Simulation summary

Compound, Space group, System, Functional, Surface formation energy [J/m^2]
orthorhombic AlHf4C2, "Cmcm, #63", (023) face, r2SCAN meta-GGA, 2.12
cubic AgF, "Pm-3m, #221", (110) face, r2SCAN meta-GGA, 0.42